Simulation summary

PBEsol ΔSCF on r2SCAN+rVV10 geometries gives a surface Ir atom (bonded to 9 Ir, and to Cl of the adsorbate; 1.2 Å below the adsorbate-free surface's top heavy atom) beside intact adsorbed MoOCl4 on Ir(111) with a quarter monolayer of O adsorbed at fcc hollows in a (2×2) pattern (adsorption density 0.98 nm⁻²) (remark: its lab check passed, but had no case like this; at best metastable, as a reacted form is lower) an Ir 4f7/2 BE (vs. E$_F$, one-point calibration to experiment) of 60.45 eV and an iridium 4f7/2 core-electron binding energy shift (ΔCEBE) from the same level in the substrate of -0.36 eV.